Computed values

[PBEsol on HSE06 geometries] bixbyite indium sesquioxide, complex of Zr substituting for In and an In vacancy defect (ZrIn–VIn), charge -1, spin 1/2, on the In site with 6 O at a mean 2.18 Å and the In site with 6 O at a mean 2.19 Å, about C1 symmetry, nucleus: Zr with 6 O at 1.97 to 2.26 Å, part of the defect, 5.37 Å from the atom with the most spin (remark: this charge is never the stable one; the isotropic part lacks core polarization): b(⁹¹Zr) (axial hf coupling, A∥ = a + 2b) = -0.03 MHz
[HSE06 hybrid DFT] monoclinic ZrO2 [P21/c], Ti on Zr's site next to interstitial F, charge -2, spin 1/2, about C1 symmetry, nucleus: Zr with 7 O at 2.03 to 2.33 Å, 3.74 Å from the atom with the most spin (remark: hardly checked against measurements for such a metal; the isotropic part lacks core polarization): b(⁹¹Zr) (axial hf coupling, A∥ = a + 2b) = -0.63 MHz
[HSE06 hybrid DFT] HfZrO4 [Pc], Ga on Hf's site next to Ta on Hf's site, polar orthorhombic phase, Hf and Zr in alternate (001) planes, charge -1, spin 1/2, about C1 symmetry, nucleus: Zr with 7 O at 2.08 to 2.29 Å, 3.39 Å from the atom with the most spin (remark: hardly checked against measurements for such a metal; the isotropic part lacks core polarization): b(⁹¹Zr) (axial hf coupling, A∥ = a + 2b) = 0.62 MHz
[DD-PBE0 on HSE06 geometries] o-hafnium dioxide [Pca2₁, orthorhombic], complex of Zr substituting for Hf and Zr substituting for Hf (ZrHf–ZrHf), charge -1, spin 1/2, about C1 symmetry, nucleus: Zr with 7 O at 2.08 to 2.40 Å, part of the defect, 3.23 Å from the atom with the most spin (remark: hardly checked against measurements for such a metal; the electron may be partly the host's own; the orbital term is left out, and may be large; the isotropic part lacks core polarization): b(⁹¹Zr) (axial hf coupling, A∥ = a + 2b) = -8.98 MHz